DFT results

Compound  Symmetry  System  Method  Remark  Result
NH₂/NH-terminated amorphous Si₃N₄ (4.3 NH₂/nm², 4.3 NH/nm²)  -  reaction [C2H3O2]* + Ru(EtCp)2 → EtCp* + [C2H3O2]Ru(EtCp) (Ru(EtCp)2 = bis(ethylcyclopentadienyl)ruthenium) at a full inhibitor layer of acetic acid (bound by AcOH + NH2* → C2H3O2* + NH3; 4.3 per nm²), 10 Pa gas pressure, 1.16 nm² cell  transition-state theory on rev-vdW-DF2//r²SCAN+rVV10  not checked against measurements; from a constrained structure, not a true saddle; its edge-sharing tetrahedra may be unusually reactive; one patch of a glass that a learned potential made; the final products' energy is unknown; the slab has a lower form; with estimated vibrations  log10 of net reaction events per site per second at 150 °C, disregarding competing reactions -63.9; log10 of net reaction events per site per second at 250 °C, disregarding competing reactions -51.9; log10 of net reaction events per site per second at 350 °C, disregarding competing reactions -43.8
amorphous InZnO_x (In/Zn = 1/1)  -  In atom (neighbours O at 2.05, 2.06, 2.09, 2.22 and 2.36 Å; nearest metal Zn at 3.21 Å), defect-free, melt-quenched sample 4  LAK ΔSCF on r²SCAN geometries  not checked against measurements; a learned potential made the glass  In 3d core-level shift (CLS) from the mean In binding energy in the pristine film 0.30 eV
amorphous InGaZnO4  -  Zn atom (bonded to 5 O; to 4 O without the defect; 2.65 Å from the defect) at interstitial H (charge -1; as a hydroxyl; nearest metals Ga at 2.6 Å, Zn at 2.6 Å, Zn at 2.7 Å, In at 3.0 Å and Ga at 3.2 Å)  DFT (r2SCAN)  such values missed their lab check; a learned potential made the glass; it may ionize in a larger cell; metals trap two of the electrons, and in HSE06 such forms are almost never as stable as charge +1; includes a lasting rearrangement of the glass  ⁶⁷Zn quadrupole coupling C_Q (eQV_zz/h) 28.8 MHz; quadrupolar asymmetry parameter ηQ 0.41
dissociation of adsorbed SiH₂I₂ into SiHI₂* and H* on Si-terminated Mo₃Si(110)  -  -  harmonic transition-state theory on r²SCAN+rVV10//rev-vdW-DF2  the same calculation in rev-vdW-DF2 missed its lab check on barriers; it probably has a faster way to split  log10 of the forward rate constant in s⁻¹ at 200 °C 12.0; log10 of the forward rate constant in s⁻¹ at 300 °C 12.2; log10 of the forward rate constant in s⁻¹ at 400 °C 12.4; log10 of the site-normalized backward rate constant in s⁻¹ at unit coverages, 300 °C 11.4; base-10 logarithm of the reactive sticking coefficient at 300 °C 0.0
clean (110) surface of molybdenum  -  surface Mo atom (bonded to 10 Mo, and to C and S of the adsorbate; 0.2 Å above the adsorbate-free surface's top heavy atom) beside reacted thiophene (rearranged), at a coverage of 0.89/nm²  r²SCAN+rVV10  other products may be lower  Mo-Mo bond length (min) 2.70 Å; largest bond length d(Mo–Mo) 3.21 Å; d(Mo–C_ads) 2.19 Å; d(Mo–S_ads) 2.45 Å
amorphous HfO₂ surface with F at an areal density of 6.7 atoms/nm²  -  C atom (bonded to H and 2 C; one of 3 alike) of intact adsorbed pyridine, at a coverage of 0.84/nm²  PBEsol ΔSCF on r²SCAN+rVV10 geometries  its lab check passed, but had no case like this; one small patch, and a learned potential made the glass; the surface is metastable, as it has a lower form  EB(C 1s) (adsorbate-free surface E_vac = 0, calibrated to one experimental line) 290.91 eV
perovskite (SrTiO₃)_8 containing 3 substitutional Zr at Ti positions  -  a single unstressed quasi-random cell  DFT (PBEsol)  not checked against measurements  total energy minus the combined energy of 0.625 SrTiO₃ and 0.375 SrZrO₃, each in the perovskite structure 72.2 meV per formula unit
amorphous InGaO_x (In/Ga = 2/1)  -  O atom (bonded to 2 In and 2 Ga; 3.41 Å from the defect) at an O vacancy holding one H (charge +1; as H on metal; the missing O was bonded to 2 In and 1 Ga; nearest metals In at 2.0 Å, In at 2.1 Å, Ga at 2.8 Å, In at 3.1 Å and Ga at 3.2 Å)  HSE06 on r²SCAN geometries  such values missed their lab check; a learned potential made the glass; includes a lasting rearrangement of the glass; the sign means little, as η is near 1  ¹⁷O quadrupole coupling constant (C_Q) 2.24 MHz
isolated Co adatom on one Mo layer pseudomorphic with Ru(0001)  -  -  transition-state theory on RPBE with r²SCAN+rVV10's prefactor  not checked against measurements; functionals disagree on its spin; the added element's arrangement is assumed  k_hop per path along the easiest direction (T = 25 °C) 5.1e+08 s⁻¹; k_hop per path along the easiest direction (T = 100 °C) 3e+09 s⁻¹; k_hop per path along the easiest direction (T = 250 °C) 2.3e+10 s⁻¹; k_hop per path along the easiest direction (T = 400 °C) 7e+10 s⁻¹
surface reaction chain-C6(ads) → CCCCC(ads) + C(ads) on Rh(211)  -  chain-C6: a chain of bare carbon atoms  r²SCAN+rVV10//rev-vdW-DF2  not checked against measurements; the slab's lower magnetic state isn't used  ΔE_rxn (species adsorbed separately) -0.49 eV
gas-phase electron-impact dissociative ionization e + RhH(CO) → RhH⁺ + CO + 2e  -  -  PBE0-D3(BJ)//ωB97X-D3(BJ)  not checked against measurements  thermochemical threshold Eth(0 K) 10.63 eV
4H-silicon carbide  -  Ta in an interstitial position, spin magnetic moments of 0 and 1 μB in charge states +3 and +2, respectively  hybrid DFT (HSE06)  -  charge-state transition level (2+/3+) referenced to the VBM 1.11 eV; charge-state transition level (2+/3+) under the CBM 2.03 eV
wurtzite InN  P63mc  As on N's site  DFT (r2SCAN)  -  nearest-neighbour As–In distance, charge state +1 2.49 Å; arsenic displacement from the lattice site in the +1 charge state 0.09 Å; nearest-neighbour As–In distance, charge state 0 2.46 Å; arsenic displacement from the lattice site in the 0 charge state 0.06 Å
rutile TiO2  -  (101) film clamped to the lattice of RuO2, space group P21/c, the ideal rutile cell's axes, single domain at 0 K and fixed strain  DFT (LDA)  the same calculation in r2SCAN+rVV10 missed its lab check; functionals disagree over twofold along one direction; undoped rutile TiO2 comes out much too soft  Tr(ε_static)/3 183; static out-of-plane permittivity 253; static k-value in the a direction 192; static dielectric constant along b 125; static permittivity εc 232
the gas-phase dissociation Co(EtCp)H → CoH + EtCp  -  -  B2GP-PLYP-D3(BJ)//ωB97X-D3(BJ)  not checked against measurements; spin-contaminated; an electronic state is unsure  ΔE_diss(0 K) 3.69 eV
polar orthorhombic (Pca21) HfO2 with Si on 6.25% of the cation sites  -  (001) film at -2% biaxial strain, one quasi-random Hf30Si2O64 cell, uniform polarization reversal with the polar and spacer layers swapping roles  r²SCAN+rVV10  not checked against measurements  polarization switching barrier 59.5 meV per formula unit; relative energy of the reversed state (initial state = 0, dopants not redistributed) 0.0 meV per formula unit; Psp (half the switching charge along c) 50.2 μC/cm2
complex formation in water ([PbCl(H₂O)₃]⁺ + Cl⁻ ⇄ [PbCl₂(H₂O)] + 2 H₂O)  -  -  r²SCAN-D4/SMD//B3LYP-D4 with 12 explicit outer waters  the same calculation in ωB97M-V/SMD missed its lab check; the method's mean absolute error on like measurements is 1.9 log units  log10 K_assoc at T = 25 °C -2.4
clean Si(001)-2×1  -  reaction SbCl3(g) → SbCl2* + Cl* (dissociative adsorption; the two halves go to the two atoms of one dimer) at whichever two nearby dimer atoms give the lowest path (bare Si and bare Si), 2.36 nm² cell  RPBE//r²SCAN+rVV10  not checked against measurements  adsorption energy prior to reaction, negative for binding 0.03 eV; energy of reaction, from isolated reactants to product -1.94 eV
CH₂CCHCH* ⟶ CH₂CCHC* + H* at the Si-terminated (011) facet of PtSi (lattice constants b < a < c)  -  -  rev-vdW-DF2  not checked against measurements  ΔE_rxn (species adsorbed separately) 1.14 eV
(0001) face of AlN with three quarters of its outermost aluminum atoms bound to NH₂ and the remainder to NH₃  -  C atom (bonded to 3 H and Al; one of 2 alike) of intact adsorbed AlMe2Cl, at a coverage of 1.00/nm²  HSE06 ΔSCF on r²SCAN+rVV10 geometries  its lab check passed, but had no case like this; the slab has an unscreened polarization field; the slab's own field lowers the top's lines by roughly 0.55 eV against the substrate's  EB(C 1s) (adsorbate-free surface E_vac = 0, calibrated to one experimental line) 287.09 eV
the gas-phase reaction SnCl(OH)3 → Sn(OH)3 + Cl  -  -  a collision-limit estimate on r²SCAN-D4//PBE0-D3(BJ)  not checked against measurements  upper limit of log10 k∞ (k∞ in s⁻¹) at 200 °C -22.8; upper limit of log10 k∞ (k∞ in s⁻¹) at 300 °C -16.0; upper limit of log10 k∞ (k∞ in s⁻¹) at 400 °C -11.2
amorphous In-Ga-Zn oxide (In:Ga:Zn = 1:1:2)  -  Ga atom (bonded to 4 O at 1.83 to 1.95 Å), defect-free, quenched sample 3  HSE06 on r²SCAN geometries  such values missed their lab check; a learned potential made the glass  ⁷¹Ga quadrupole coupling C_Q (eQV_zz/h) -28.2 MHz
gas-phase dissociative ionization e⁻ + TiCpBr2 → TiBr2⁺ + Cp + 2 e⁻  -  -  ωB97M-V//ωB97X-D3(BJ)  not checked against measurements  thermochemical threshold Eth(0 K) 12.01 eV
TaAs (tantalum arsenide)  #109  substrate-free layer, 1.21 nm thick, parallel to the (100) plane, 7 monolayers  RPBE on rescaled r²SCAN geometries  not checked against measurements  energy per atom relative to the bulk crystal at 0 K 0.374 eV per atom; excess energy normalized by the nominal surface area at 0 K 2.04 J m-2
Ir on Pt's site beside a vacancy of S in free-standing monolayer 1T-PtS2  -  -  hybrid DFT (HSE06)  a hybrid suits the metal reservoir poorly; not checked against measurements  formation energy when neutral (from fcc Ir, fcc Pt and α-S) 2.33 eV
hydroxylated monoclinic ZrO2(-111), with 4.5 bridging OH per nm²  -  reaction O-[C5H13O2Si]* + Ru(EtCp)2 → O-Ru(EtCp)* + [C5H13O2Si]EtCp* (Ru(EtCp)2 = bis(ethylcyclopentadienyl)ruthenium) at a full inhibitor layer of trimethoxy(propyl)silane (bound by Si(nPr)(OMe)3 + H* → SiC5H13O2* + CH4O; 2.3 per nm²), less one molecule per cell,, 1.33 nm² cell, gas at 10 Pa  transition-state theory on HSE06-D3(BJ)//r²SCAN+rVV10  not checked against measurements; the product can fall back, so it assumes a further step that takes 1 s; with estimated vibrations  log10 of net reaction events per site per second at 150 °C, disregarding competing reactions -47.1; log10 of net reaction events per site per second at 250 °C, disregarding competing reactions -40.1; log10 of net reaction events per site per second at 350 °C, disregarding competing reactions -36.1
V_Mo–Vac_Te defect complex in free-standing monolayer 2H-MoTe₂  -  -  r²SCAN+rVV10  not checked against measurements  binding energy for neutral pair from neutral constituents (> 0 is attractive) 0.12 eV
zb-GaN:B with B on 20.8% of cation sites  -  fully relaxed, single Ga₃₈B₁₀N₄₈ SQS  DFT (LDA)  not checked against measurements  total energy difference with respect to the wurtzite phase 24.2 meV per formula unit
the gas-phase abstraction Ru(cymene)(tmm) + H → Ru(cyclo[C(CH(CH2)(CH3))CHCHC(CH3)CHCH])(tmm) + H2  -  cymene: p-cymene, tmm: trimethylenemethane  PBE0-D3(BJ)//ωB97X-D3(BJ)  the same calculation in ωB97M-V missed its lab check on activation energies  Δ‡H at 298 K (doublet PES, referenced to separated reactants) 25.6 kJ/mol
gas-phase reaction Ge(nPr)4 → GeH(nPr)3 + propene  -  -  r²SCAN-D4//PBE0-D3(BJ)  not checked against measurements  ΔH‡_298K for a single step 338.3 kJ/mol
amorphous 4:1:1 indium-gallium-zinc oxide  -  O atom (bonded to 4 In; 3.88 Å from the defect) at an O vacancy holding one H (charge -1; as H on metal; the missing O was bonded to 3 In and 1 Zn; nearest metals Ga at 1.7 Å, In at 1.7 Å, In at 2.5 Å, In at 2.9 Å and Zn at 3.2 Å)  DFT (r2SCAN)  not checked against measurements; a learned potential made the glass; metals trap two of the electrons, and in HSE06 such forms are almost never as stable as charge +1; without the cell's charged background, about 0.2 eV higher per unit of positive charge; with the core hole its sign may differ  initial-state chemical shift of the O 1s binding energy from its mean in the defect-free film -0.15 eV; initial-state chemical shift of the O 1s XPS binding energy from the same atom's defect-free value -0.18 eV
gaseous WHCl2⁻  -  quintet, anion of: dichlorohydridotungsten  ωB97X-D3(BJ)  -  minimum Hirshfeld spin population on any Cl atom 0.15; max. Hirshfeld spin on any one Cl atom 0.17